In5N2PAs2 (space group Imm2) by AM05 → N(E) within ~0.2 eV of E_F 0.034 states/eV per atom
HfMnSb2 (space group P-3m1) by HSE06 → shear sound speed (polycrystalline) 2.179 km/s, elastic-constant Debye temperature T_D 249.3 K
Al6Ga2Mn (space group P-62m) by MACE-MPA-0 (machine-learned potential) → atomic volume 15 Å³ per atom
Co2CuIr2PtSi6 (space group Pm) by LDA (remark: doubtful: the cells may differ in a second way, such as a distortion that only some of them made, so their differences needn't come from the stated change) → N(E) within ~0.4 eV of E_F 0.376 states/eV per atom